DFT results

The etch step (*Ge)(*GeH)(*Si)Si(OH) + HBr(g) → (*Ge)(*GeH)(*Si)SiBr + H2O(g) (HBr replacing OH) on Si0.5Ge0.5(100), with OH on each dimer's Si and H on its Ge, on alternate sides of the row (at the Si that starts bonded to O at 1.66, Si at 2.36, Ge at 2.40 and Ge at 2.47 Å, whose 1.66 Å bond breaks, 1.22 nm² cell) was studied in transition-state theory on r2SCAN+rVV10 (remark: this method missed its lab check on barriers; one random arrangement of the alloy), where its log10(r/s⁻¹) for barrier crossing per vacant site from the gas at 1 Torr and 25 °C equals -3.4, its log10(r/s⁻¹) for barrier crossing per vacant site from the gas at 1 Torr and 250 °C equals -1.1, its log10(r/s⁻¹) for barrier crossing per vacant site from the gas at 1 Torr and 600 °C equals 0.2, its log10(k/s⁻¹) for barrier crossing from the adsorbed state at 25 °C equals -0.4, its log10(k/s⁻¹) for barrier crossing from the adsorbed state at 250 °C equals 5.0 and its log10(k/s⁻¹) for barrier crossing from the adsorbed state at 600 °C equals 7.9.

Within DFT (r2SCAN), an In atom (bonded to 5 O; 3.86 Å from the defect) at interstitial H (charge +1; as a hydroxyl; nearest metals Zn at 2.3 Å, Ga at 2.5 Å, Zn at 2.5 Å, In at 2.6 Å and Zn at 2.9 Å) in amorphous In-Ga-Zn-O (In:Ga:Zn = 1:1:4) (remark: such values missed their lab check, which had only other elements; a learned potential made the glass; includes a lasting rearrangement of the glass) is found to have a QCC C_Q for In-115 of 123 MHz and a quadrupolar asymmetry of 0.70.

A Zn atom (bonded to 4 O; 3.84 Å from the defect) at an O vacancy holding one H (charge +1; as H on metal; the missing O was bonded to 2 Ga and 1 Zn; nearest metals Ga at 1.8 Å, Zn at 1.9 Å, Ga at 2.6 Å, Ga at 2.7 Å and Ga at 3.7 Å) in amorphous In-Ga-Zn-O (In:Ga:Zn = 2:1:1) was studied in HSE06 on r2SCAN geometries (remark: such values missed their lab check; a learned potential made the glass), where its C_Q(⁶⁷Zn) equals 31.8 MHz.

Au on Al's site in CuAu-ordered GaAlAs2 (P-4m2) (an ordered alloy) was studied in r2SCAN with HSE06 band edges (remark: a further charge may be stable), where its highest stable charge state equals 0.00 e and its lowest thermodynamically stable charge state equals -2 e.

Within DFT (r2SCAN), N-doped Si (Fd-3m, 7.7×10²⁰ cm⁻³, 1.56 at.% substitutional N) (neutral impurities periodically arranged on sites of 3m symmetry, undoped crystal's r2SCAN cell dimensions, no spin-orbit interaction) (remark: not checked against measurements; another form is close in energy, and other methods may prefer it; other states lie between the host-like edges) is found to have a calculated doping-induced band gap change between the host-like band edges of -0.020 eV.

the isolated neutral Au–Hg diatomic system (different orbitals for different spins, lowest state found) was studied in scalar-relativistic Hartree-Fock (remark: unlike r2SCAN's), where its number of spin-up minus spin-down electrons with the atoms 0.45 Å apart equals 3 and its number of spin-up minus spin-down electrons with the atoms 1.2 Å apart equals 3.

Within HSE06 ΔSCF on r2SCAN+rVV10 geometries, a surface O atom (bonded to Si, and to Hf of the adsorbate; 0.2 Å above the adsorbate-free surface's top heavy atom) beside the adsorbed product of the step O-Hf(MeCp)2(OMe)* + H → O-Hf(MeCp)2* + MeOH (earlier: Hf(MeCp)2Me(OMe) binds at O-H and loses Me as CH4) on (101) surface of α-cristobalite SiO2 with a single-silanol density of 4.9 nm⁻² (coverage = 0.61/nm2) (remark: its lab check passed, but had no case like this; the product may have lower forms) is found to have an O 1s core-level binding energy (CLBE, from the surface's pre-adsorption vacuum level, aligned to one measured peak) of 536.32 eV and an oxygen 1s core-electron binding energy shift (ΔCEBE) from the same level in the substrate of -1.63 eV.

the gas-phase dissociation Zr(NMe2)2(OH)2 → Zr(NMe2)2(OH) + OH was studied in ωB97M-V//ωB97X-D3(BJ) (remark: not checked against measurements), where its 0 K bond dissociation energy equals 5.44 eV.